Calculated properties

Si₁₆Sb₅₂Te₃₂ glass (at.%) was studied in r2SCAN+rVV10 (remark: a learned potential made the glass), where its material density equals 5.526 g/cm3, its elastic modulus equals 28.8 GPa, its average coordination number Z equals 2.93, its average bond length equals 2.768 Å and its formation energy E_f equals 0.0799 eV/atom. Within a learned potential, amorphous As60Se40 is found to have a mass density ρm of 4.336 g/cm3, an atom density of 34.12 atoms/nm³ and a MCN of 2.61. non-crystalline Fe₅₆Mo₈B₂₇C₉ (at.%) was studied in r2SCAN (remark: a learned potential made the glass), where its material density equals 7.257 g/cm3, its average coordination number Z equals 11.4, its average bond length equals 2.401 Å and its formation energy E_f equals 0.0602 eV/atom. non-crystalline Fe₅₃Co₃₀B₁₇ (at.%) was studied in r2SCAN (remark: a learned potential made the glass), where its material density equals 7.731 g/cm3, its average coordination number Z equals 12.3, its average bond length equals 2.472 Å and its formation energy E_f equals 0.0175 eV/atom. (TiO₂)₀.₇₃₄(Bi₂O₃)₀.₂₆₆ glass was studied in r2SCAN+rVV10 (remark: a learned potential made the glass), where its material density equals 6.271 g/cm3, its elastic modulus equals 80.3 GPa, its avg. CN of cations equals 5.60, its average bond length equals 2.103 Å and its formation energy E_f equals -2.58 eV/atom. Al₀.₇₆B₀.₂₄O₁.₀₂N₀.₃₂ glass was studied in r2SCAN+rVV10 (remark: a learned potential made the glass), where its material density equals 2.943 g/cm3, its elastic modulus equals 157 GPa, its avg. CN of cations equals 4.10, its average bond length equals 1.756 Å and its formation energy E_f equals -2.57 eV/atom. Within a learned potential, Ge₃₄As₁₉Sb₇S₄₀ glass (at.%) is found to have a mass density ρm of 3.894 g/cm3, an atom density of 38.90 atoms/nm³ and a MCN of 2.942. non-crystalline Ni₄₂Zn₃₀Au₁₀P₁₈ (at.%) was studied in r2SCAN (remark: a learned potential made the glass), where its material density equals 8.873 g/cm3, its average coordination number Z equals 11.1, its average bond length equals 2.579 Å and its formation energy E_f equals -0.268 eV/atom. Within r2SCAN+rVV10, Zr₀.₇La₀.₃O₁.₃₅N₀.₃₄ glass (remark: a learned potential made the glass) is found to have a material density of 5.770 g/cm3, an elastic modulus of 118 GPa, an avg. CN of cations of 6.24, an average bond length of 2.256 Å and a formation energy E_f of -3.26 eV/atom. Within r2SCAN+rVV10, Ta₂O₅–Bi₂O₃ glass (78 mol% Ta₂O₅, 22 mol% Bi₂O₃) (remark: a learned potential made the glass) is found to have a material density of 7.891 g/cm3, an elastic modulus of 82.4 GPa, an avg. CN of cations of 5.67, an average bond length of 2.038 Å and a formation energy E_f of -2.75 eV/atom. non-crystalline Fe₆₃Zr₁₅B₂₂ (at.%) was studied in r2SCAN (remark: a learned potential made the glass), where its material density equals 7.096 g/cm3, its average coordination number Z equals 11.9, its average bond length equals 2.556 Å and its formation energy E_f equals -0.0534 eV/atom. Within r2SCAN, non-crystalline Cu₆₄La₂₅Ni₁₁ (at.%) (remark: a learned potential made the glass) is found to have a material density of 7.644 g/cm3, an average bond length of 2.862 Å and a formation energy E_f of -0.102 eV/atom. non-crystalline Cu₅₅Au₂₅La₂₀ (at.%) was studied in r2SCAN (remark: a learned potential made the glass), where its material density equals 10.13 g/cm3, its average coordination number Z equals 11.5, its average bond length equals 2.898 Å and its formation energy E_f equals -0.294 eV/atom. As₅Se₅₅S₄₀ glass (at.%) was studied in r2SCAN+rVV10 (remark: a learned potential made the glass), where its material density equals 3.388 g/cm3, its elastic modulus equals 10.6 GPa, its average coordination number Z equals 2.05, its average bond length equals 2.250 Å and its formation energy E_f equals 0.0909 eV/atom. Within r2SCAN+rVV10, S₄₀Ge₃₀Se₂₀P₁₀ glass (remark: a learned potential made the glass) is found to have a material density of 3.316 g/cm3, an elastic modulus of 23.9 GPa, an average coordination number Z of 2.68, an average bond length of 2.281 Å and a formation energy E_f of -0.204 eV/atom. Within a learned potential, Si₀.₉₃Mg₀.₀₇O₁.₅N₀.₂₉ glass is found to have a mass density ρm of 2.424 g/cm3, an atom density of 72.85 atoms/nm³ and a cation coordination number (average) of 4.035. (GeO₂)₀.₄(Nb₂O₅)₀.₁₇₃(Ta₂O₅)₀.₁₆(HfO₂)₀.₂₆₇ glass was studied in r2SCAN+rVV10 (remark: a learned potential made the glass), where its material density equals 5.829 g/cm3, its elastic modulus equals 75.0 GPa, its avg. CN of cations equals 5.27, its average bond length equals 1.934 Å and its formation energy E_f equals -2.73 eV/atom. Ge₁₁.₅As₂₄S₆₄.₅ glass (at.%) was studied in a learned potential, where its mass density ρm equals 2.700 g/cm3, its atom density equals 34.59 atoms/nm³ and its MCN equals 2.472. (ZrO₂)₀.₇₅(Bi₂O₃)₀.₂₅ glass was studied in r2SCAN+rVV10 (remark: a learned potential made the glass), where its material density equals 6.853 g/cm3, its elastic modulus equals 87.7 GPa, its avg. CN of cations equals 5.98, its average bond length equals 2.192 Å and its formation energy E_f equals -2.80 eV/atom. Within r2SCAN+rVV10, As₂₀Sb₆Se₇₄ glass (at.%) (remark: a learned potential made the glass) is found to have a material density of 4.451 g/cm3, an elastic modulus of 12.2 GPa, an average coordination number Z of 2.29, an average bond length of 2.443 Å and a formation energy E_f of -0.00488 eV/atom. Hf₀.₄₃Si₀.₂₉Al₀.₂₈O₀.₈₅N₀.₆₇ glass was studied in r2SCAN+rVV10 (remark: a learned potential made the glass), where its material density equals 6.445 g/cm3, its elastic modulus equals 169 GPa, its avg. CN of cations equals 4.97, its average bond length equals 1.969 Å and its formation energy E_f equals -2.46 eV/atom. Within r2SCAN+rVV10, (SiO₂)₀.₆₆₇(B₂O₃)₀.₂(K₂O)₀.₁₃₃ glass (remark: a learned potential made the glass) is found to have a material density of 2.210 g/cm3, an elastic modulus of 38.1 GPa, an avg. CN of cations of 4.35, an average bond length of 1.974 Å and a formation energy E_f of -2.76 eV/atom. non-crystalline Co₆₄Fe₁₀Ta₉B₁₇ (at.%) was studied in r2SCAN (remark: a learned potential made the glass), where its material density equals 9.584 g/cm3, its average coordination number Z equals 12.1, its average bond length equals 2.466 Å and its formation energy E_f equals 0.00824 eV/atom. Ge₁₈S₈₂ glass (at.%) was studied in r2SCAN+rVV10 (remark: a learned potential made the glass), where its material density equals 2.361 g/cm3, its elastic modulus equals 10.9 GPa, its average coordination number Z equals 2.36, its average bond length equals 2.171 Å and its formation energy E_f equals -0.111 eV/atom.